monoclinic C12H18N4O2 (C2/c) by r2SCAN+rVV10 => first-neighbor distance r(H–O) 0.99 Å, first-neighbor distance r(C–H) 1.08 Å, first-neighbor distance r(C–N) 1.33 Å
HgC4N2H4Br2 (C2/m) by r2SCAN+rVV10 => enthalpy of formation -0.11 eV per atom
NaBaIrH6 (F-43m) by DFT (r2SCAN) => highest-frequency H NQR line 0.064 MHz
tetragonal CsNiPS4 (I4/mcm) by r2SCAN+rVV10 => Bader volume averaged over Cs sites 37.7 Å3, Bader volume averaged over Ni sites 16.7 Å3, Bader volume averaged over P sites 10.7 Å3, Bader volume averaged over S sites 32.2 Å3
gray arsenic by r2SCAN+rVV10 => Bader volume averaged over As sites 21.9 Å3
cubic CuZnCr4Te8 (F-43m) by r2SCAN+rVV10 => on-site magnetic moment m_Cu -0.09 μB, on-site magnetic moment m_Cr 3.10 μB
MnAuF6 (C2/c) by r2SCAN+U shifted to the HSE06 gap => calculated absorption onset relative to the band gap 0.59 eV, direct absorption edge (α = 10 μm⁻¹) 2.75 eV, direct absorption coefficient at 589 nm 0.00 per μm, ideal solar cell efficiency for a 0.5 μm thick absorber with direct absorption only 7.8 %
tetragonal HfNbO4 (I41md) by DFT (r2SCAN) => net spin moment 0.00 μB per atom